Task: estimate the optB88-vdW result for dizirconium silicide (Zr2Si) (I4/mcm).
Answer: density of states N(E) averaged over approximately E_F ± 0.4 eV 0.607 states/eV per atom